Simulation summary

1. amorphous In-Zn oxide (In:Zn = 1:5), Zn atom (neighbours O at 1.98, 1.99, 1.99 and 2.04 Å; nearest metal Zn at 2.71 Å; 2.05 Å from the defect) at an O vacancy (charge +2; the missing O was bonded to 4 Zn; nearest metals Zn at 1.7 Å, Zn at 2.1 Å, Zn at 2.9 Å, Zn at 2.9 Å and Zn at 3.0 Å): HSE06 ΔSCF on r2SCAN geometries (remark: not checked against measurements; a learned potential made the glass; without the cell's charged background, about 0.2 eV higher per unit of positive charge) ΔE_B(Zn 2p) with respect to the pristine-film Zn average 0.03 eV
2. gas-phase reaction TaF3 → TaF2 + F: ωB97M(2)//PBE0-D3(BJ) (remark: a ground state's spin is unsure) reaction enthalpy for bond cleavage at 298 K 628.1 kJ/mol